First-principles data

formula  space group  theory  result
Rb$_3$PdF$_6$  No. 14  HSE06 hybrid DFT  calculated E$_{gap}$ 2.99 eV
Mg$_2$Rh$_4$InGe  No. 123  r2SCAN meta-GGA  N_4d(E$_F$) of Rh in states/(eV·Rh atom) 0.28; N_5s(E$_F$) of In in states/(eV·In atom) 0.037; N_5p(E$_F$) of In in states/(eV·In atom) 0.12; N_4s(E$_F$) of Ge in states/(eV·Ge atom) 0.024; N_4p(E$_F$) of Ge in states/(eV·Ge atom) 0.14
Al$_2$SeSCl$_2$  No. 8  r2SCAN+SOC  VB spin splitting 51 meV; spin splitting of the conduction band 0.00 meV
Ti4SiC2S  P-6m2  r2SCAN meta-GGA  bulk modulus 180 GPa
C$_{13}$H$_{17}$N$_3$O$_4$  No. 2  r2SCAN+rVV10  volume per atom 8.8 Å³/atom
Zr$_3$O$_3$N$_2$  No. 36  HSE06 hybrid DFT  calculated min. direct gap 4.16 eV; calculated E$_g$ (with SOC) 4.08 eV
Sr$_4$In$_2$Ga  No. 166  r2SCAN meta-GGA  Ga 4p electron count per atom (filled states) 2.4; occupied Ga 4p band centre relative to E$_F$ -1.34 eV
Sr2Pd4Sn3  Cmce  r2SCAN meta-GGA  electric field gradient V$_{zz}$ at Sr 3.68 ×10²¹ V/m²; asymmetry parameter η of the Sr EFG tensor 0.43; magnitude of the Sr quadrupole coupling constant 27.1 MHz; highest-frequency Sr NQR line 4.45 MHz
KTl2F7  Cmmm  r2SCAN shifted to the HSE06 gap  refractive index along the a axis at 589 nm 1.61; refractive index n$_b$ at 589 nm 1.61; refractive index at 589 nm for light polarized along c 1.58
Ba3SrS4  P4/mmm  r2SCAN+SOC  VB spin splitting 0.00 meV; spin-splitting parameter α of the valence band 0.00 eV Å; spin splitting of the conduction band 0.00 meV; linear spin-splitting coefficient of the conduction band 0.00 eV Å
Sc$_8$IrAg$_2$  No. 12  r2SCAN meta-GGA  intraband plasma frequency 1.45 eV; v$_F$,rms 2.01 ×10⁵ m/s; ρλ 49.9 ×10⁻¹⁶ Ω m²; min. plasma freq. 1.34 eV; largest principal plasma frequency 1.55 eV; ρλ product along the best axis 41.5 ×10⁻¹⁶ Ω m²
MgZn$_3$Ga  No. 11  r2SCAN meta-GGA  magnitude of the Ga quadrupole coupling constant 25.9 MHz; highest-frequency Ga NQR line 13.6 MHz
HfPt5Zn2  I4/mmm  r2SCAN meta-GGA  electric field gradient V$_{zz}$ at Hf -6.38 ×10²¹ V/m²; asymmetry parameter η of the Hf EFG tensor 0.00; magnitude of the Hf quadrupole coupling constant 520 MHz; highest-frequency Hf NQR line 111 MHz; electric field gradient V$_{zz}$ at Zn -1.76 ×10²¹ V/m²; asymmetry parameter η of the Zn EFG tensor 0.00
RuCu$_3$Zn$_4$  No. 123  r2SCAN meta-GGA  CIELAB lightness L* 81; CIE 1976 a* coordinate 0.00; CIELAB b* (+ yellow, − blue) 3; C* value in CIELAB color space 3
LaPuH$_2$Cl$_4$  No. 187  r2SCAN+rVV10  E$_{form}$ -2.02 eV per atom
Al5P3S3  Pmm2  r2SCAN meta-GGA  calculated volume deformation potential of the minimum direct band gap 2.64 eV; K 59.5 GPa
Mo$_2$P$_3$  No. 12  r2SCAN meta-GGA  unscreened intraband plasma energy 2.74 eV; lowest of the three principal unscreened plasma energies 1.77 eV; lowest plasmon excitation energy 22.08 eV; solar absorptance at zero transmittance 52 %; fraction of daylight transmitted by a 10-nm-thick film 29 %; width of the hyperbolic region 0.00 eV
Fr$_3$SiTe$_3$  No. 12  r2SCAN+rVV10  ⟨V$_{Bader}$⟩(Fr) 46.5 Å^3; ⟨V$_{Bader}$⟩(Si) 17.2 Å^3; ⟨V$_{Bader}$⟩(Te) 54.3 Å^3
Fe$_2$AsP$_3$  No. 6  r2SCAN meta-GGA  electron effective mass 1.30 m0
Y2FeIr4Si3  P-4m2  r2SCAN meta-GGA  absolute value of the spin moment μ$_S$ at the Fe site (SOC included) 2.84 Bohr magnetons
LuPSe4  P-1  r2SCAN+rVV10  volume per atom 26.3 Å³/atom
FrF$_4$  No. 14  r2SCAN meta-GGA  F 2p electron count per atom (filled states) 5.2; F 2p-band center vs. VBM (occupied states) -2.03 eV
Hf$_6$Sn$_2$P  No. 189  r2SCAN meta-GGA  ⟨V$_{Bader}$⟩(Hf) 17.6 Å^3; ⟨V$_{Bader}$⟩(Sn) 28.6 Å^3; ⟨V$_{Bader}$⟩(P) 21.6 Å^3
Cr$_4$AlSiC$_2$  No. 187  r2SCAN meta-GGA  average Bader charge of Cr 0.79 e; average Bader charge of Al 0.32 e; average Bader charge of Si -0.47 e; average Bader charge of C -1.50 e